First-principles data

crystal	system	theory	remark	change in formation energy at a hydrostatic volume change of -1.5% (charge +1, Fermi level at the valence band top) [meV]	change in formation energy at a hydrostatic volume change of +1.5% (charge +1, Fermi level at the valence band top) [meV]	change in formation energy at -2% biaxial strain in the (001) plane (charge +1, Fermi level at the valence band top) [meV]	change in formation energy at +2% biaxial strain in the (001) plane (charge +1, Fermi level at the valence band top) [meV]	change in formation energy at -1% strain under uniaxial stress along [100] in the most favourable orientation (charge +1, Fermi level at the valence band top) [meV]	change in formation energy at +1% strain under uniaxial stress along [100] in the most favourable orientation (charge +1, Fermi level at the valence band top) [meV]
GaN	Be at an interstitial site next to substitutional Mn on the Ga site, lowest-energy configuration for each charge state	HSE06	not checked against measurements	165	-162	239	-123	62	-16